Task: estimate the HSEsol result for the (112̄0) face of magnesium lead fluoride Mg₂PbF₆ in P3̄1m, #162 (10.6-Å-thick slab).
Answer: calculated band gap 6.61 eV

Q: What does PBEsol give for the (110) surface of Sc4Te4Se in C2/m (7.5 Å film)?
A: The calculated band gap is 0.00 eV.

Q: What does HSE03 give for the Zr-In compound Zr₂In in C2/m, #12?
A: The calculated band gap is 0.00 eV.

Task: estimate the HSEsol+SOC result for the (10-10) surface of Zr2PdAl3 in P63/mmc (4.6 Å film).
Answer: calculated band gap 0.00 eV

Task: estimate the HSE06 result for the (010) face of Hf-Co-Ga compound HfCo₆Ga₅ in Cmmm, #65 (18.3-Å-thick slab).
Answer: calculated band gap 0.00 eV

Task: estimate the HSE06 result for the (001) surface of AuCu3Al2 in I41/amd (11.5 Å film).
Answer: calculated band gap 0.00 eV

Task: estimate the MS-B86bl result for the lanthanum nickel tin phosphide LaNi₂SnP in P4/nmm, #129.
Answer: calculated band gap 0.00 eV

Task: estimate the HISS+SOC result for the (100) face of Sc-Pt-Al compound Sc₃Pt₂Al in Immm, #71 (3.5-Å-thick slab).
Answer: calculated band gap 0.00 eV

Q: What does HSE06+D3(BJ) give for a sheet of ThNAt in P4/nmm (1 layer)?
A: The calculated band gap is 3.73 eV.

Q: What does r2SCAN+SOC give for the (010) face of indium gallium telluride InGaTe₃ in Cc, #9 (19.2-Å-thick slab)?
A: The calculated band gap is 1.10 eV.

Q: What does rev-vdW-DF2 give for the (001) face of yttrium scandium nitride YScN₂ in I4₁/amd, #141 (11.6-Å-thick slab) (remark: doubtful: the gap is so narrow that the bands may be crossed or inverted)?
A: The calculated band gap is 0.11 eV.

Task: estimate the HSE06+D3(BJ) result for W₂V₂S₂Te₅Se in Cm, #8.
Answer: calculated band gap 0.00 eV

Task: estimate the r2SCAN+rVV10 result for Sn₂SiGeTe₆ in P31m, #157.
Answer: calculated band gap 0.00 eV

Task: estimate the GW (G₀W₀@r2SCAN) result for K₂MgZrSeS₃ in Pm, #6.
Answer: calculated band gap 2.38 eV

Q: What does HSE06 give for the (010) face of cesium vanadium chloride CsVCl₆ in C2/m, #12 (10.3-Å-thick slab)?
A: The calculated band gap is 1.91 eV.

Task: estimate the SOGGA result for a (110) film of Ti-Ta-Bi compound Ti₂TaBi (about 12 Å thick, with antimony in place of the outermost bismuth).
Answer: calculated band gap 0.00 eV